Compound, System, Method, Remark, Result
pair of neutral Se and Sr atoms in vacuum, "lowest-lying state found, central collision (b = 0), energy in the centre-of-mass frame", scalar-relativistic MP2, not checked against measurements, minimum internuclear distance at a collision energy of 1 eV 1.990 Å; minimum internuclear distance at a collision energy of 3 eV 1.902 Å; minimum internuclear distance at a collision energy of 10 eV 1.711 Å; minimum internuclear distance at a collision energy of 100 eV 1.134 Å; minimum internuclear distance at a collision energy of 300 eV 0.861 Å; minimum internuclear distance at a collision energy of 1000 eV 0.621 Å
an isolated pair of neutral Fe and Zr atoms, "lowest electronic state found, head-on collision, by centre-of-mass energy", scalar-relativistic ωB97M-V, not checked against measurements, minimum internuclear distance at a collision energy of 1 eV 1.583 Å; minimum internuclear distance at a collision energy of 3 eV 1.504 Å; minimum internuclear distance at a collision energy of 10 eV 1.368 Å; minimum internuclear distance at a collision energy of 30 eV 1.203 Å; minimum internuclear distance at a collision energy of 100 eV 0.989 Å; minimum internuclear distance at a collision energy of 300 eV 0.794 Å
pair of neutral Cl and W atoms in vacuum, "lowest-lying state found, central collision (b = 0), energy in the centre-of-mass frame", scalar-relativistic MP2, "not checked against measurements; lacks spin-orbit coupling, which matters here", minimum internuclear distance at a collision energy of 1 eV 1.719 Å; minimum internuclear distance at a collision energy of 3 eV 1.653 Å; minimum internuclear distance at a collision energy of 10 eV 1.512 Å; minimum internuclear distance at a collision energy of 30 eV 1.314 Å; minimum internuclear distance at a collision energy of 100 eV 1.057 Å
pair of neutral Ba and Pb atoms in vacuum, "lowest-lying state found, central collision (b = 0), energy in the centre-of-mass frame", scalar-relativistic ωB97M-V, "not checked against measurements; lacks spin-orbit coupling, which matters here", minimum internuclear distance at a collision energy of 1 eV 2.457 Å; minimum internuclear distance at a collision energy of 3 eV 2.252 Å; minimum internuclear distance at a collision energy of 10 eV 1.973 Å; minimum internuclear distance at a collision energy of 30 eV 1.677 Å; minimum internuclear distance at a collision energy of 100 eV 1.341 Å
pair of neutral Se and Ag atoms in vacuum, "lowest-lying state found, central collision (b = 0), energy in the centre-of-mass frame", scalar-relativistic Hartree-Fock, not checked against measurements, minimum internuclear distance at a collision energy of 1000 eV 0.647 Å; minimum internuclear distance at a collision energy of 3000 eV 0.4637 Å
pair of neutral Ge and Re atoms in vacuum, "lowest-lying state found, central collision (b = 0), energy in the centre-of-mass frame", scalar-relativistic r2SCAN, not checked against measurements, minimum internuclear distance at a collision energy of 300 eV 0.892 Å; minimum internuclear distance at a collision energy of 1000 eV 0.665 Å; minimum internuclear distance at a collision energy of 3000 eV 0.4919 Å
pair of neutral B and Pd atoms in vacuum, "lowest-lying state found, central collision (b = 0), energy in the centre-of-mass frame", scalar-relativistic MP2, not checked against measurements, minimum internuclear distance at a collision energy of 1 eV 1.313 Å; minimum internuclear distance at a collision energy of 3 eV 1.262 Å; minimum internuclear distance at a collision energy of 10 eV 1.148 Å; minimum internuclear distance at a collision energy of 30 eV 0.988 Å; minimum internuclear distance at a collision energy of 300 eV 0.588 Å; minimum internuclear distance at a collision energy of 1000 eV 0.3848 Å
pair of neutral O and As atoms in vacuum, "lowest-lying state found, central collision (b = 0), energy in the centre-of-mass frame", scalar-relativistic Hartree-Fock, not checked against measurements, minimum internuclear distance at a collision energy of 1 eV 1.355 Å; minimum internuclear distance at a collision energy of 3 eV 1.302 Å; minimum internuclear distance at a collision energy of 10 eV 1.184 Å; minimum internuclear distance at a collision energy of 30 eV 1.032 Å; minimum internuclear distance at a collision energy of 100 eV 0.826 Å; minimum internuclear distance at a collision energy of 300 eV 0.605 Å
an isolated pair of neutral Ti and Ga atoms, "lowest electronic state found, head-on collision, by centre-of-mass energy", scalar-relativistic CCSD(T), not checked against measurements, minimum internuclear distance at a collision energy of 1 eV 1.983 Å; minimum internuclear distance at a collision energy of 3 eV 1.796 Å; minimum internuclear distance at a collision energy of 10 eV 1.535 Å; minimum internuclear distance at a collision energy of 30 eV 1.272 Å; minimum internuclear distance at a collision energy of 100 eV 0.992 Å; minimum internuclear distance at a collision energy of 300 eV 0.743 Å
pair of neutral Zn and Re atoms in vacuum, "lowest-lying state found, central collision (b = 0), energy in the centre-of-mass frame", scalar-relativistic r2SCAN, not checked against measurements, minimum internuclear distance at a collision energy of 300 eV 0.874 Å; minimum internuclear distance at a collision energy of 1000 eV 0.657 Å; minimum internuclear distance at a collision energy of 3000 eV 0.4826 Å
pair of neutral Ti and Ag atoms in vacuum, "lowest-lying state found, central collision (b = 0), energy in the centre-of-mass frame", scalar-relativistic PBE0, not checked against measurements, minimum internuclear distance at a collision energy of 1000 eV 0.599 Å; minimum internuclear distance at a collision energy of 3000 eV 0.4124 Å
pair of neutral Mo and Cd atoms in vacuum, "lowest-lying state found, central collision (b = 0), energy in the centre-of-mass frame", scalar-relativistic PBE0, not checked against measurements, minimum internuclear distance at a collision energy of 1 eV 2.308 Å; minimum internuclear distance at a collision energy of 3 eV 2.095 Å; minimum internuclear distance at a collision energy of 10 eV 1.802 Å; minimum internuclear distance at a collision energy of 30 eV 1.504 Å; minimum internuclear distance at a collision energy of 100 eV 1.185 Å; minimum internuclear distance at a collision energy of 300 eV 0.930 Å
an isolated pair of neutral Ar and Y atoms, "lowest electronic state found, head-on collision, by centre-of-mass energy", scalar-relativistic MP2, not checked against measurements, minimum internuclear distance at a collision energy of 1 eV 2.426 Å; minimum internuclear distance at a collision energy of 3 eV 2.089 Å; minimum internuclear distance at a collision energy of 10 eV 1.738 Å; minimum internuclear distance at a collision energy of 30 eV 1.420 Å; minimum internuclear distance at a collision energy of 100 eV 1.083 Å; minimum internuclear distance at a collision energy of 300 eV 0.810 Å
pair of neutral K and Ge atoms in vacuum, "lowest-lying state found, central collision (b = 0), energy in the centre-of-mass frame", scalar-relativistic LDA, not checked against measurements, minimum internuclear distance at a collision energy of 1 eV 2.071 Å; minimum internuclear distance at a collision energy of 3 eV 1.871 Å; minimum internuclear distance at a collision energy of 10 eV 1.574 Å; minimum internuclear distance at a collision energy of 30 eV 1.299 Å; minimum internuclear distance at a collision energy of 100 eV 1.005 Å; minimum internuclear distance at a collision energy of 300 eV 0.742 Å
pair of neutral Ru and Lu atoms in vacuum, "lowest-lying state found, central collision (b = 0), energy in the centre-of-mass frame", scalar-relativistic r2SCAN, not checked against measurements, minimum internuclear distance at a collision energy of 1000 eV 0.705 Å; minimum internuclear distance at a collision energy of 3000 eV 0.522 Å
pair of neutral B and Sr atoms in vacuum, "lowest-lying state found, central collision (b = 0), energy in the centre-of-mass frame", scalar-relativistic r2SCAN, not checked against measurements, minimum internuclear distance at a collision energy of 1000 eV 0.3718 Å; minimum internuclear distance at a collision energy of 3000 eV 0.2242 Å